Simulation summary

compound  system  method  remark  result
interstitial H near the interface of amorphous Al2O3 on amorphous InGaZnO4  0.5 Å into the amorphous InGaZnO4 from interface 1, bonded to 1 O at charge +1, bonded to 1 Ga + 1 Zn at charge -1  HISS  one site in one model; the same calculation in HSE06 missed its lab check  effective correlation energy U_eff at charge state 0 -4.28 eV
three-coordinated Si dangling-bond site (all three neighbours Si) near the interface of La-doped HfO₂/SiO₂ on a Si(001) substrate  0.7 Å into the silicon from its lower (001) interface with SiO₂ (interface 4)  TASK  one site in one model; the same calculation in HSE06 failed its lab check  effective correlation energy U_eff at charge state 0 1.00 eV
N on O's site in amorphous In-Ga-Zn oxide (In:Ga:Zn = 2:1:2)  at an O site originally bonded to Zn at 1.98 Å, In at 2.08 Å, In at 2.09 Å  HISS  a learned potential made the glass; not checked against measurements, and a related check on crystals missed; a single hole may be bound too weakly; one site in one model  effective U of the defect 0.63 eV
N on O's site in amorphous In-Ga oxide (In:Ga = 1:5)  at an O site originally bonded to Ga at 1.85 Å, Ga at 1.86 Å, In at 2.18 Å  HSE06 (relaxed in HSE06)  a learned potential made the glass; not checked against measurements, and a related check on crystals missed; one site in one model  effective U of the defect 0.04 eV
interfacial Si dangling bond with two Si and one Ge neighbours at HfO₂/SiO₂ on Si₀.₅Ge₀.₅(001) coherently strained to Si  0.6 Å into Si₀.₅Ge₀.₅ from interface 1 (top (001) face of Si₀.₅Ge₀.₅, in contact with SiO₂)  r²SCAN  one site in one model; the same calculation in HSE06 failed its lab check on Si and SiC  effective correlation energy U_eff at charge state 0 0.45 eV
interstitial O in amorphous In-Ga oxide (In:Ga = 1:2)  at a site where it rests at charge 0 as a peroxide ion, with O bonded to Ga at 1.95 Å, In at 2.31 Å, In at 2.54 Å, and O bonded to In at 2.19 Å, In at 2.22 Å, In at 2.49 Å  HSE  a learned potential made the glass; not checked against measurements, and a related check on crystals missed; a single hole may be bound too weakly; one site in one model  effective U of the defect 0.14 eV
interstitial carbon close to the interface of SiO₂ with the (112̄0) face of 4H-SiC  6.4 Å into the 4H-SiC from interface 1, bonded to 1 C + 2 Si at charge +2, bonded to 1 C + 3 Si at charge -2  HISS  one site in one model; the same calculation in HSE06 missed its lab check  effective correlation energy U_eff at charge state +1 0.78 eV; effective correlation energy U_eff at charge state 0 1.11 eV; effective correlation energy U_eff at charge state -1 0.31 eV
an interstitial O2 molecule in amorphous In-Zn oxide (In:Zn = 1:2)  at a site beside a void where it rests at charge 0 as a triplet O2 molecule, with O bonded to In at 2.52 Å, In at 2.55 Å, and O bonded to Zn at 2.49 Å  HSE06 (relaxed in HSE06)  a learned potential made the glass; not checked against measurements, and a related check on crystals missed; one site in one model; includes a lasting rearrangement of the glass  effective U of the defect 0.03 eV
As vacancy close to the interface between Al₂O₃ and the cation-terminated (001) surface of In₀.₅Ga₀.₅As  4.8 Å deep in In₀.₅Ga₀.₅As from its bottom cation-terminated (001) interface with Al₂O₃ (interface 2), site with 2 Ga and 2 In nearest neighbors  HSE  one site in one model; includes a wider rearrangement of the stack; this method missed its lab check  effective correlation energy U_eff at charge state -1 0.69 eV
an N vacancy near the interface of Si4O5N2 on Si(001)  0.1 Å into the amorphous Si4O5N2 from interface 2, at a site bonded to 3 Si  HISS  one site in one model; the defect moves or rebonds away from this site; includes a wider rearrangement of the stack; the same calculation in HSE06 missed its lab check  effective correlation energy U_eff at charge state 0 -0.32 eV
defect of charge +2 consisting of holes self-trapped as a peroxide in an amorphous oxide of indium, gallium and zinc in the atomic ratio 3:1:2  residing within a few Å of an O atom with states at the top of the valence band, original first shell: 1 Zn at 1.96 Å, 2 In at 2.05 and 2.07 Å  DD-PBE0  a learned potential made the glass; not checked against measurements, and a related check on crystals missed; a single hole may be bound too weakly; one site in one model  effective U of the defect -0.51 eV
O_i near the a-Al₂O₃/a-InGa₃Zn₂O₈ interface  within amorphous Al₂O₃, 2.9 Å off interface 2, attached to 4 Al in charge state q = +2, to 3 Al in charge state q = -2  TASK  one site in one model; the same calculation in HSE06 missed its lab check  effective correlation energy U_eff at charge state 0 1.48 eV; effective correlation energy U_eff at charge state -1 0.21 eV
single N-for-O substitution in amorphous-phase InGaZnO₄  O site, original bond lengths 1.91 Å (Ga) and 2.14, 2.26, 2.33 Å (In)  HSE  a learned potential made the glass; not checked against measurements, and a related check on crystals missed; a single hole may be bound too weakly; one site in one model  effective U of the defect 0.46 eV
Ge dangling bond backed by two Si and one Ge near the interface of SiO₂ on relaxed Si₀.₅Ge₀.₅(001)  located in Si₀.₅Ge₀.₅, interface 1 at a distance of 1.4 Å  r²SCAN  one site in one model; the same calculation in HSE06 failed its lab check on Si and SiC  effective correlation energy U_eff at charge state 0 0.59 eV
an interstitial O2 molecule in amorphous In2O3  at a site beside a void where it rests at charge 0 as a triplet O2 molecule, with O bonded to no metal, and O bonded to no metal  HSE  a learned potential made the glass; not checked against measurements, and a related check on crystals missed; one site in one model; includes a lasting rearrangement of the glass  effective U of the defect -0.51 eV
Si dangling bond (backed by three O) near the interface of nitrided SiO2 on Si0.75Ge0.25(110) strained to Si  6.1 Å into the a-SiO₂ from interface 1  HSE  one site in one model; this method missed its lab check  effective correlation energy U_eff at charge state 0 1.74 eV